Simulation summary

| compound | system | method | mean length of the bonds involved in the stretch [angstrom] |
|---|---|---|---|
| (101) surface of α-cristobalite SiO2 with 4.9 Q³ silanols/nm² | band of the O-H stretch of weakly hydrogen-bonded OH bonded to Si (one mode per cell) at the reacting site before the step O-H* + Hf(NEtMe)4 → O-Hf(NEtMe)3* + HNEtMe, simulation cell of 1.6 nm² | PBEsol | 0.985 |